Simulation summary

α-quartz SiO2 in P3221 was studied in SevenNet-l3i5 (machine-learned potential), where its structural energy difference relative to the C2/c form equals 5.31 meV/atom.